DFT results

Mo2N (I41/amd), Mn migration by the interstitial mechanism
functional: optB86b-vdW on r2SCAN geometries
magnetic moment of Mn at the transition state: 0.0 μ_B

amorphous In2O3, In atom (bonded to 6 O at 2.07 to 2.33 Å), defect-free, quenched sample 4
functional: DFT-r2SCAN
remark: such values missed their lab check, which had only other elements; a learned potential made the glass
nuclear quadrupole interaction constant C_Q(¹¹⁵In): -204 MHz
η (EFG): 0.40

amorphous Ga-Zn oxide (Ga:Zn = 1:1), O atom (bonded to 1 Ga and 2 Zn; 3.03 Å from the defect) at an O vacancy (charge +2; the missing O was bonded to 2 Ga and 2 Zn; nearest metals Ga at 2.5 Å, Zn at 2.6 Å, Zn at 3.0 Å, Ga at 3.1 Å and Zn at 3.1 Å)
functional: DFT-r2SCAN
remark: such values missed their lab check; a learned potential made the glass
¹⁷O QCC (C_Q): 5.28 MHz
η (EFG): 0.23

gaseous SiF3(NEt2), name: (diethylamino)trifluorosilane
functional: ωB97M-V without VV10//ωB97X-D3(BJ)
remark: not checked against measurements
orientationally averaged static electronic polarizability: 11.8 Å3